Computed values

| formula | space group | functional | remark | formation energy [eV per atom] | lab value |
|---|---|---|---|---|---|
| CdHgZnTe$_{3}$ (cadmium mercury zinc telluride) | No. 156 | LDA | - | -0.26 | - |
| intermetallic TiTaAl$_{2}$ | No. 123 | PET-OMAD-S (machine-learned potential) | - | -0.32 | - |
| ordered W$_{0.5}$Mo$_{2.5}$Pt | No. 115 | GGA-PBEsol | - | -0.12 | - |
| ZnCSe$_{3}$ | No. 167 | PBE+D4 | doubtful: it includes the strain energy of another functional's geometry | 0.27 | - |
| HfZrCO | No. 123 | SevenNet-0 (machine-learned potential) | - | -1.68 | - |
| Zr2MoC | P63/mmc | PET-OMat-S (machine-learned potential) | - | -0.23 | - |
| Mg3Sb2 | P-3m1 | PET-OMat-S (machine-learned potential) | - | -0.35 | formation enthalpy -71.7 kcal/mol (298 K) |
| fergusonite LaNbO$_{4}$ | No. 15 | r²SCAN | - | -3.49 | - |